First-principles data

RbCrCl3 (P-1) / WC (remark: not the ground state) / largest on-site spin moment 3.828 μB